DFT results

## MgY5Sc4 (space group P4/mmm), neutral Mg interstitial, 40-atom cell, from the pure elements
DFT (PBEsol) results
defect formation energy: 1.70 eV

## In3AlAs2Sb2 (space group Fmm2), neutral V_{In} defect (site 2 of 2), 32-atom cell, from the pure elements
DFT (LDA) results
remark: doubtful: it includes the strain energy of another functional's geometry
defect formation energy: 2.91 eV

## Mg3In (space group P63/mmc), neutral V_{Mg} defect, 24-atom cell, In-rich
hybrid DFT (HSE06) results
remark: doubtful: it includes the strain energy of another functional's geometry
defect formation energy: 0.39 eV

## ScGa2AlN4 (space group P-4m2), neutral Ga vacancy, 32-atom cell, from the pure elements
DFT (PBEsol) results
remark: doubtful: the cell, or its vacuum, may be too small for this result
defect formation energy: 6.52 eV

## ordered CdS0.25Se0.75 (space group Pm), neutral V_{Se} defect (site 2 of 6), 32-atom cell, from the pure elements
DFT (PBEsol) results
defect formation energy: 2.59 eV

## CaLa3Pt8 (space group R3m), neutral Pt vacancy (site 2 of 4), 48-atom cell, from the pure elements
DFT (PBEsol) results
defect formation energy: 2.59 eV

## Sc2ZrS3 (space group P63/mmc), neutral S vacancy (next to 6 Sc), 36-atom cell, from the pure elements
DFT (PBEsol) results
defect formation energy: 3.84 eV

## Sr7Pd2Ag2 (space group Imm2), neutral V_{Sr} defect (next to 3 Ag and 2 Pd), 33-atom cell, from the pure elements
optB88-vdW results
remark: doubtful: it includes the strain energy of another functional's geometry
defect formation energy: 1.33 eV

## TiTa5Pt2 (space group P-4m2), neutral H interstitial, 32-atom cell, from the pure elements
rMS-RPBEl results
remark: doubtful: it includes the strain energy of another functional's geometry
defect formation energy: 0.46 eV

## CuInAl4O8 (space group F-43m), neutral Al-on-In antisite, 56-atom cell, from the pure elements
hybrid DFT (HSE06) results
remark: doubtful: it includes the strain energy of another functional's geometry
defect formation energy: -3.56 eV

## Nb3Ni2 (space group I4/mmm), neutral V_{Nb} defect (14-fold site), 25-atom cell, Nb-rich
DFT (PBEsol) results
defect formation energy: 2.66 eV

## MgZr3N (space group Pmmm), neutral B_{i} defect, 30-atom cell, from the pure elements
PET-MAD-S 1.6 (machine-learned potential) results
defect formation energy: -0.38 eV